First-principles data

Calculations on the (10-10) surface of KRhTe2 (P-3m1) (14.1 Å film) with HSE06 (remark: doubtful: it includes the strain energy of another functional's geometry) yield a surface energy γ of 0.40 J/m2. Calculations on the (0001) face of Y2Pt6Si (#166) (17.3 Å thick) with PET-OMAD-S (machine-learned potential) yield a surface energy γ of 1.01 J/m2.